SrPbSSe (space group P4/mmm)
functional: MS2
mean atomic volume: 28 Å3/atom

Al2P2Se5S (space group Cm)
functional: rVV10
E_f: -0.4 eV per atom

Al2Se5 (space group I4/m)
functional: r2SCAN
maximum zone-centre phonon frequency ω_max of the modelled cell: 415.6 cm-1

ScYN2 (space group Pmmn)
functional: r2SCAN
lowest zone-center optical phonon frequency (negative if imaginary): 120.6 cm-1
Tr(κ_L)/3 at 300 K: 10.19 W m-1 K-1
κ_l,avg (300 K, no isotope scattering): 10.19 W m-1 K-1

Ti5InAl4 (space group P4/mmm)
functional: vdW-DF3-opt2
E_f: -0.4 eV per atom

La2ZnO4 (space group I4/mmm)
functional: HSE06
lowest zone-center optical phonon frequency (negative if imaginary): 121.0 cm-1

Ag4Au2TaNbS8 (space group P-4m2), biaxially strained by -3% in the (001) plane
functional: r2SCAN+SOC
mean atomic volume: 26 Å3/atom

ZrRuI6 (space group P31m)
functional: rVV10
remark: doubtful
harmonic mean of the directional hole effective masses: 6.562 m0

Lu3C (space group Immm)
functional: HSE06
E_f: -0.3 eV per atom

Hg6S5Se (space group C222)
functional: HSE06
computed E_g (direct): 0.271 eV

Nb3Ru (space group Pm-3n)
functional: WC
computed E_g: 0.0 eV

MgPb3S2Se2 (space group R-3m)
functional: HSE06
computed E_g: 0.6 eV